NbSiC [#129] by DFT (PBEsol) → bulk modulus 202 GPa
Hf2NbCN2 [#164] by DFT (PBEsol) → bulk modulus 287 GPa
SrAs2O6 [#162] by DFT (PBEsol) → bulk modulus 120 GPa
Ti3HfCN3 [#99] by SevenNet-0 (machine-learned potential) → bulk modulus 281 GPa
InAl2As3 [P3m1] by PET-OMAD-S (machine-learned potential) → bulk modulus 62 GPa
T2-MgAl2C2 [#164], -0.8% (11-20) biaxial strain by DFT (PBEsol) → bulk modulus 145 GPa
Ba3MgS4 [#221] by DFT (PBEsol) → bulk modulus 50 GPa
ordered HgTe0.25Se0.75 [#215] by PET-OMAD-S (machine-learned potential) → bulk modulus 47 GPa